DFT results

A complex of Nb substituting for Ti and a missing Ti atom (Nb(Ti)–v(Ti)) in TiN (in the lowest-energy configuration along its migration path) was studied in DFT (r2SCAN) (remark: not checked against measurements), where its relaxation volume equals -0.5 Å3.
A missing Al atom (v(Al)) in cubic AlMo3 (Pm-3n) was studied in DFT (r2SCAN), where its relaxation volume in a 128-site supercell equals -5.7 Å3.